BaTiSi3O9 (P-6c2), neutral H interstitial, 28-atom cell by r2SCANh -> calculated widest band gap in the vicinity of the Fermi level 3.748 eV, total magnetic moment per cell 1 μB, highest spin magnetic moment among all atomic sites 0.770 μB